DFT results

WC run on Mo₃PdSe₈ (space group R3̄) finished: density of states within about 0.4 eV of the Fermi level = 0.588 states/eV per atom, spin polarisation near the Fermi level = -14.73 %, largest spin moment on one atom = 1.063 μB
hybrid DFT (HSE06) run on Zr4In3 (space group P6/mmm) finished: bulk modulus = 105 GPa
DFT (r2SCAN) run on Mg₂Pd₃Sb (space group P3̄m1), biaxially strained by +2.4% in the (0001) plane finished: lattice constant a = 4.655 Å, lattice constant c = 5.467 Å, density = 7.923 g/cm³, mean distance to the nearest neighbour = 2.715 Å, shortest distance from Mg to its first shell of neighbours = 2.706 Å, longest distance from Mg to its first shell of neighbours = 3.266 Å
DFT (r2SCAN) run on Ta₂PdAuAl₂ (space group C2/m) finished: lowest optical phonon at the zone centre (negative if imaginary) = 57.94 cm⁻¹
optB88-vdW run on Sc2IrNi3 (space group R-3m) (remark: doubtful: it includes the strain energy of another functional's geometry) finished: formation energy = -0.69 eV/atom
G0W0+BSE run on potassium fluoroselenite (space group P2₁/m) finished: binding energy of the lowest direct exciton = 2.587 eV, energy of the lowest bright exciton = 4.554 eV, refractive index at 589 nm with excitons = 1.584
BEEF-vdW run on VIr₂Rh (space group P4/mmm) (remark: without LO-TO splitting) finished: highest zone-center phonon frequency = 216 cm-1
DFT (r2SCAN) run on 1T-palladium ditelluride, ε_[112̄0] = +2%, uniaxial finished: mean transverse strain = -0.710 %